r²SCAN+rVV10 gives the (0001) Hf<sub>4</sub>AsN<sub>4</sub>Br<sub>2</sub> surface (space group R-3m, #166) a WF of 5.65 eV.
r²SCAN gives the (116) CdPdAs surface (space group I4/mmm, #139) a WF of 4.39 eV.